First-principles data

When GeCSi2O8 in C2, no. 5 is calculated with MACE-MPA-0 (machine-learned potential), the energy of mixing from GeSiO4 and CSiO4 in the C2221 structure is 50.99 meV/atom. We ran GGA-PBEsol on GeC3Si4O16 in C2, no. 5 (remark: doubtful: it includes the strain energy of another functional's geometry) and found that its energy of mixing from GeSiO4 and CSiO4 in the C2221 structure is 16.33 meV/atom.